First-principles data

compound	symmetry	method	formation energy per atom [eV per atom]
Na3Fe2O4	Cmcm	PBE+U	-1.59
cubic Cd$_{3}$Ta	Pm-3m, cubic	PET-OMat-S (machine-learned potential)	0.30